Simulation summary

Compound, Space group, Theory, Result
HfEuO₃, #74, DFT (r2SCAN), Eu-projected spin moment magnitude from a calculation with spin-orbit coupling 6.69 μB; net μ_spin (SOC) 6.98 μB per formula unit
Zn₂Pd₂MgBa, #164, DFT (r2SCAN), calculated E_gap 0.0 eV
ZrAg₃TlTe₄, #215, r²SCAN+rVV10, energy offset between the first and second valence bands 0.00 eV
A-type thulium monosilicate, -, DFT (r2SCAN), average partial charge on thulium by Bader partitioning 2.24 e; average partial charge on silicon by Bader partitioning 3.31 e; average partial charge on oxygen by Bader partitioning -1.56 e